{"formula": "(110) tetragonal HfAlC2 surface", "sg": "P4/mmm, tetragonal", "case": "6.8 Å film", "xc": "optB88-vdW", "workfunction [eV]": 4.55}
{"formula": "(100) tetragonal Ca2Pt2Pd2P3 surface", "sg": "I-4m2, tetragonal", "case": "4.1 Å film", "xc": "PBEsol", "workfunction [eV]": 4.20}